First-principles data

- KCaSb [F-43m]: r2SCAN crystal density 2.85 g/cm3, ΔE vs. competing phases 147 meV/atom, cohesive energy (E_coh) 2.67 eV per atom
- CsLaS2 [R-3m]: r2SCAN crystal density 4.24 g/cm3, ΔE vs. competing phases -143 meV/atom, cohesive energy (E_coh) 4.81 eV per atom
- CaCuAs [P63/mmc]: r²SCAN+rVV10 crystal density 5.05 g/cm3, ΔE vs. competing phases -86 meV/atom, cohesive energy (E_coh) 4.08 eV per atom
- Rb2HgPdF6 [P4/mbm]: r2SCAN crystal density 5.80 g/cm3, ΔE vs. competing phases 4 meV/atom, cohesive energy (E_coh) 3.29 eV per atom
- VNCl [Pmmn]: r²SCAN+rVV10 crystal density 3.60 g/cm3, cohesive energy (E_coh) 4.96 eV per atom, density of states at the Fermi energy 0.269 per eV per atom
- LaRhNH [Pmmm]: r2SCAN crystal density 7.83 g/cm3, cohesive energy (E_coh) 4.95 eV per atom, density of states at the Fermi energy 0.544 per eV per atom
- Ni5O8 [R-3m]: r²SCAN+U crystal density 5.25 g/cm3, ΔE vs. competing phases 60 meV/atom
- CuMnO3 [Imm2]: r2SCAN crystal density 6.01 g/cm3, ΔE vs. competing phases 81 meV/atom, cohesive energy (E_coh) 4.56 eV per atom